Simulation summary

| Formula | Space group | Method | Electronic DOS in a window of about ±0.4 eV centered on the Fermi energy [states/eV per atom] |
|---|---|---|---|
| alpha-ThSi2-type LaGe2 | I41/amd | r²SCAN+SOC | 0.428 |